We ran r2SCAN on an In atom (bonded to 4 O and 1 H; to 6 O without the defect; 1.91 Å from the defect) at an O vacancy holding one H (charge -1; as H on metal; the missing O was bonded to 1 In and 3 Zn; nearest metals Zn at 1.7 Å, In at 2.0 Å, Zn at 2.3 Å, Zn at 3.1 Å and Zn at 3.2 Å) in InGaZnO₄ (amorphous, low density, 4.75 g/cm³) (remark: not checked against measurements; a learned potential made the glass; it may ionize in a larger cell; metals trap two of the electrons, and in HSE06 such forms are almost never as stable as charge +1; without the cell's charged background, about 0.2 eV higher per unit of positive charge; with the core hole its sign may differ) and found that its initial-state In 1s core-level shift (CLS) from the mean In binding energy in the defect-free film is 0.55 eV and its initial-state In 1s core-level binding energy shift relative to the same atom in the defect-free structure is 0.27 eV.